The (100) surface of Au2Ag in Pnma (11.6 Å film) was studied in HSE06 (remark: doubtful: it includes the strain energy of another functional's geometry), where its surface energy equals 1.01 J/m2.
an AlB2-type CrB₂(112̄0) slab (slab thickness = 4.4 Å) was studied in LDA (remark: doubtful: it includes the strain energy of another functional's geometry), where its surface energy equals 3.21 J/m2.